Computed values

| crystal | case | method | a_iso(¹⁷O) [MHz] | ¹⁷O anisotropic hfi parameter (A∥ − a)/2 [MHz] | ¹⁷O quadrupolar coupling constant CQ [MHz] | Voronoi spin population of the atom [electrons] |
|---|---|---|---|---|---|---|
| m-HfO2 | W_Hf-H_i, charge 0, spin 1/2, about C1 symmetry, nucleus: O with 1 H at 2.07 Å, 3 Hf at 2.09 to 2.26 Å and 1 W at 2.13 Å, 2.13 Å from the atom with the most spin | DD-PBE0 on HSE06 geometries | 3.71 | -3.92 | -2.66 | 0.026 |